Q: What does HSE06 hybrid DFT give for interstitial O near the interface of SiO2 on Si(110) (4.8 Å into the amorphous SiO2 from interface 1, bonded to 2 Si at charge 0, bonded to 2 Si at charge -2) (remark: one site in one model; shallow levels aren't counted; the defect moves or rebonds away from this site; its depth differs with its charge)?
A: The thermodynamically stable charge state with the Fermi level at the Si valence band maximum is 0.00 e and the stable charge state at the Si CBM is -2 e.

Q: What does HSE06 hybrid DFT give for an O vacancy near the interface of HfO2/SiO2 on the Si(110) substrate (in amorphous SiO2, 0.8 Å from interface 1 with the upper Si(110) face, site coordinated by 2 Si) (remark: one site in one model; shallow levels aren't counted)?
A: The thermodynamically stable charge state with the Fermi level at the Si valence band maximum is 1 e and the stable charge state at the Si CBM is 0.00 e.

Task: estimate the HSE06 hybrid DFT result for B interstitial near the Si4O5N2–Si(001) interface (0.5 Å into the amorphous Si4O5N2 from interface 2, bonded to 1 O + 2 Si at charge +1, bonded to 1 N + 1 O + 1 Si at charge -1) (remark: one site in one model; shallow levels aren't counted; includes a wider rearrangement of the stack; its depth differs with its charge).
Answer: thermodynamically stable charge state with the Fermi level at the Si valence band maximum 1 e and stable charge state at the Si CBM -1 e